Computed values

At the DFT (LDA) level, trigonal TaWCN [P3m1] shows a density of states within about 0.2 eV of the Fermi level of 0.390 states/eV per atom.
According to rSCAN, cubic titanium arsenide Ti₃As [Pm3̄n] has a density of states within about 0.2 eV of the Fermi level of 1.451 states/eV per atom.
At the DFT-PBEsol level, Ga2Al2N3P [Cm] (+2% uniaxial strain along [001]) shows a density of states within about 0.2 eV of the Fermi level of 0.045 states/eV per atom, an energy relative to the unstrained cell of 3.048 meV/atom and a uniaxial stress, positive in tension of 3.735 GPa.
At the DFT-r2SCAN level, tetragonal Ti-Nb-Co compound Ti₂Nb₃Co₅ [P4/mmm] shows a density of states within about 0.2 eV of the Fermi level of 0.780 states/eV per atom, a shear modulus (Hill average) of 74.80 GPa, a Young's modulus (Hill average) of 200.7 GPa, an elastic constant C11 of 337.1 GPa, an elastic constant C12 of 135.0 GPa and an elastic constant C13 of 157.5 GPa.
At the DFT (LDA) level, trigonal NbTi₂SSe₅ [P3m1] shows a density of states within about 0.2 eV of the Fermi level of 0.440 states/eV per atom.
At the DFT-r2SCAN level, hexagonal hafnium palladium antimonide HfPdSb [P6̄2m] (+1% biaxial (0001) strain at constant perpendicular cell length) shows a density of states within about 0.2 eV of the Fermi level of 0.741 states/eV per atom, an energy relative to the unstrained cell of 3.351 meV/atom and a mean in-plane stress, positive in tension of 2.784 GPa.
According to TPSS, tetragonal lead ruthenium tantalum oxide Pb₂RuTaO₆ [P4/mmm] has a density of states within about 0.2 eV of the Fermi level of 0.244 states/eV per atom, a spin polarisation near the Fermi level of -75.10 % and a largest spin moment on one atom of 0.763 μB.
At the LDA+SOC level, tetragonal nickel aluminum germanide Ni₅Al₄Ge [P4/mmm] shows a density of states within about 0.2 eV of the Fermi level of 0.390 states/eV per atom.
At the DFT-PBEsol level, BaMgCu5P2 [P4/mmm] (remark: doubtful) shows a density of states within about 0.2 eV of the Fermi level of 0.253 states/eV per atom.
At the PBEsol+SOC level, cubic Ta-Ru-Co-Ga compound TaRuCoGa [F4̄3m] (+2% biaxial (111) strain at constant perpendicular cell length) shows a density of states within about 0.2 eV of the Fermi level of 0.521 states/eV per atom, a largest spin moment on one atom of 0.825 μB and a largest orbital moment on one atom, in size of 0.042 μB.
According to LDA+SOC, BaAgAl2 [R-3m] has a density of states within about 0.2 eV of the Fermi level of 0.799 states/eV per atom and a mean Fermi velocity of 4.011 10⁵ m/s.
At the SCAN level, monoclinic rhenium molybdenum telluride Re₂MoTe₆ [C2/m] shows a density of states within about 0.2 eV of the Fermi level of 0.573 states/eV per atom.